Calculations on Mn_Ga in monoclinic Ga2O3 (in its lowest form at each charge) with HSE06 (remark: the supercell may bias an open shell's anisotropy; not checked against measurements) yield a formation energy shift per percent of tensile biaxial (001) strain, q = +1, at E_F = E_V of 57 meV/% and a rate of change of formation energy with axial tensile strain, stress applied along [100] only, charge +1, electron chemical potential at the valence band maximum of 20 meV/%.
Calculations on (cyclopentadienyl)tris(dimethylamido)hafnium adsorbed on a full inhibitor layer of (dimethylamino)trimethylsilane (bound by SiMe3(NMe2) + H* → SiC3H9* + C2H7N; 2.8 per nm²), less one molecule per cell, on amorphous SiO2 with 4.1 OH per nm² (1.45 nm² cell) with ωB97M-V//r²SCAN+rVV10 (remark: not checked against measurements; one patch of a glass that a learned potential made; the slab has a lower form) yield an energy change on adsorption of the intact molecule (negative if bound) of -0.85 eV.